Simulation summary

At the DFT-PBEsol level, the band of the antisymmetric deformation of CH3 bonded to N (12 modes per cell) at the reacting site after the step O-H* + Mo(NMe2)4 → O-Mo(NMe2)3* + HNMe2 on (101) surface of α-cristobalite SiO2 with 4.9 Q³ silanols/nm² (A_cell = 1.6 nm²) (remark: such values missed their lab check in r2SCAN+rVV10; the product may have lower forms) shows a mean harmonic wavenumber weighted by IR intensity of 1409 cm-1.